Computed values

Hf3Si3N8 in C2 (+0.5% biaxial strain in the (001) plane) was studied in HSE06@PBE, where its calculated band gap equals 3.10 eV.